Calculations on N on O's site next to interstitial Cu in monoclinic HfO2 [P21/c] (charge -1, spin 1/2, on the O site with 4 Hf at a mean 2.20 Å, about C1 symmetry, nucleus: Cu with 3 O at 1.97 to 2.24 Å, 1 N at 2.11 Å and 6 Hf at 2.63 to 2.82 Å, part of the defect and with the most spin) with PBEsol on HSE06 geometries (remark: this charge is never the stable one) yield a net spin on the atom (in its Voronoi cell) of 0.252 electrons.